Computed values

compound	space group	case	theory	remark	result
NaZr2(PO4)3	R-3c	-	r²SCAN+rVV10	-	net moment 0.00 μB/atom
Hf3ScN4	Pm-3m, no. 221	Si in dilute solid solution	r2SCAN meta-GGA	-	heat of solution of Si on N's site 2.73 eV; heat of solution of Si on N's site at saturation 4.08 eV; change of volume by one atom of Si on N's site 14.0 Å³
MnHfSi(101)	Pnma, no. 62	-	RPBE	on (101), with the saddle 0.45 eV below the gas	barrier to splitting gaseous H2O in RPBE 0.00 eV
Cd11ReAs24	C222, no. 21	-	r²SCAN+rVV10	-	volume 24.6 Å³/atom
γ2-Al8Mn5	-	-	r2SCAN meta-GGA	-	volume 14.5 Å³/atom
Ag3Pd6Te	P2_1/m, no. 11	-	r²SCAN, harmonic	-	lowest optical phonon at Γ (negative if imaginary) by r2SCAN 45 cm⁻¹; highest phonon at Γ without the LO shift by r2SCAN 204 cm⁻¹; lowest phonon among the waves that double the cell (negative if imaginary) by r2SCAN 25 cm⁻¹; most imaginary phonon (negative, or 0 if there is none) by r2SCAN 0 cm⁻¹; top of the phonon spectrum by r2SCAN 208 cm⁻¹; mean phonon frequency by r2SCAN 122 cm⁻¹
Mo2ZrO8	C2/m, no. 12	Y_Zr center	the study of a defect in HSE06 (with r²SCAN+rVV10's lattice and size correction)	-	defect's donor level by HSE06, below the conduction-band bottom 3.26 eV; defect's acceptor level by HSE06, above the valence-band top 1.17 eV; defect's deepest level by HSE06, from the nearer band edge 1.17 eV
InCd7Na12	R-3, no. 148	-	r²SCAN+rVV10	-	volume 27.5 Å³/atom
6H-ZnTlF3	-	-	r2SCAN meta-GGA	-	shear modulus 26 GPa; Young's modulus 70 GPa
Sb3Te	Cmcm, no. 63	-	r²SCAN+rVV10	-	energy of formation 0.04 eV/atom
ordered In1.5Al0.5O3	Ia-3, no. 206	-	the study of doping limits (r²SCAN+rVV10, against HSE06's band edges)	-	p-type doping limit above the valence-band top 0.73 eV; n-type doping limit below the conduction-band bottom -0.85 eV
Pb16Ti15WO48	Fm-3m	-	r²SCANh	-	density 8.52 g/cm³
AlInAg2Se4	I-4, no. 82	-	r²SCAN+rVV10	-	density 5.40 g/cm³; energy above competing phases 1 meV/atom; cohesive energy 3.55 eV/atom
Al15Ga32BiO72	P3, no. 143	-	HISS	-	calculated band gap by HISS 4.43 eV
ZnSr2Li	Amm2, no. 38	-	r2SCAN meta-GGA	-	bulk modulus 19 GPa
Ga15ScZn8O32	R-3m, no. 166	-	r²SCANh	-	volume 10.3 Å³/atom
BaTi5O11	P21/c	-	r²SCAN+rVV10	-	net moment 0.00 μB/atom
Ga3Zr5C	P6_3/mcm, no. 193	-	r2SCAN meta-GGA	-	energy of formation -0.73 eV/atom
AlMg2CuSe4	I-4, no. 82	-	HSE06 hybrid DFT	-	calculated least direct gap 2.75 eV; calculated band gap with spin-orbit coupling 2.67 eV
NbTi2C3	Pnma, no. 62	-	r2SCAN meta-GGA	-	elongation of the equilibrium shape 1.02; flatness of the equilibrium shape 1; share of the equilibrium shape on its main form of face 67 %; mean surface energy of the equilibrium shape 1.64 J/m²; formation energy of a 5 nm particle -0.740 eV per atom; sphericity of the equilibrium shape 0.81
Ga3ZnON3	P1, no. 1	-	HSE06 hybrid DFT	-	energy of formation -0.77 eV/atom
Sb3AsSe6	P2_1/m, no. 11	-	HSE06+D3	-	volume 25.9 Å³/atom
CoErGe	Pnma, no. 62	-	r2SCAN meta-GGA	4f moments left out	net moment 0.00 μB/atom
Ag2GaAlO4	P2/c	(001) surface	r2SCAN meta-GGA	-	surface energy 0.90 J/m2